DFT results

Calculations on Mg2Ag4Sn [Immm] with r²SCAN yield an interband part of Im ε(ω) at a photon energy of 0.5 eV of 85, an interband part of Im ε(ω) at a photon energy of 0.75 eV of 63, an interband part of Im ε(ω) at a photon energy of 1 eV of 32, an interband part of Im ε(ω) at a photon energy of 1.25 eV of 24, an interband part of Im ε(ω) at a photon energy of 1.5 eV of 17 and an interband part of Im ε(ω) at a photon energy of 2 eV of 15.
With r²SCAN, we obtain for PdPtZn3Sn2 [P63/mmc] an interband part of Im ε(ω) at a photon energy of 0.5 eV of 69, an interband part of Im ε(ω) at a photon energy of 0.75 eV of 36, an interband part of Im ε(ω) at a photon energy of 1 eV of 21, an interband part of Im ε(ω) at a photon energy of 1.25 eV of 21, an interband part of Im ε(ω) at a photon energy of 1.5 eV of 25 and an interband part of Im ε(ω) at a photon energy of 2 eV of 18.
Calculations on Cu2ZrSb2O4Se2 [I4/mmm] with r²SCAN yield an interband part of Im ε(ω) at a photon energy of 3 eV of 9.2 and an interband part of Im ε(ω) at a photon energy of 5 eV of 6.6.
Calculations on MgAgIn2 [R-3m] with r²SCAN yield an interband part of Im ε(ω) at a photon energy of 0.5 eV of 136, an interband part of Im ε(ω) at a photon energy of 0.75 eV of 81, an interband part of Im ε(ω) at a photon energy of 1 eV of 61, an interband part of Im ε(ω) at a photon energy of 1.25 eV of 32, an interband part of Im ε(ω) at a photon energy of 1.5 eV of 31 and an interband part of Im ε(ω) at a photon energy of 2 eV of 19.